optB88-vdW//rev-vdW-DF2 predicts that H$_2$* + O* → OH* + H* on Ru(10$\bar{1}$1) (remark: the same calculation in rev-vdW-DF2 missed its lab check) has an E$_{act}$ vs. separately adsorbed reactants of 1.03 eV.
RPBE//rev-vdW-DF2 gives the reaction MoCl5* + Al* → MoCl4* + AlCl* on Mo(110) (remark: close to its periodic image, so may depend on the cell's size; only an estimate, as no saddle converged; further bonds break past the saddle) an E$_{act}$ vs. separately adsorbed reactants of 0.47 eV.
optB88-vdW//rev-vdW-DF2 predicts that the surface step Ir(CH$_2$CHCH$_2$)* + O* → Ir(CH$_2$CCH$_2$)* + OH* on the (211) face of iridium (remark: the same calculation in rev-vdW-DF2 missed its lab check) has an E$_{act}$ vs. separately adsorbed reactants of 1.77 eV.
RPBE//rev-vdW-DF2 predicts that the surface step NH$_2$* + O* → NH* + OH* on the (111) face of rhodium has an E$_{act}$ vs. separately adsorbed reactants of 1.24 eV.